{"formula": "α-Al2O3", "sg": "R-3c", "case": "Ca on Al's site, charge 0, spin 1/2, about C1 symmetry, nucleus: Ca with 6 O at 2.08 to 2.31 Å, part of the defect, 2.15 Å from the atom with the most spin", "xc": "r²SCAN on HSE06 geometries", "⁴³Ca quadrupolar coupling constant C_Q [MHz]": -4.97, "∫(ρ↑ − ρ↓) dV over the atom's Voronoi cell [electrons]": 0.014}